[DFT-LDA] Sb3O7(OH) (space group P1): net magnetic moment μ = 0.00 Bohr magnetons per atom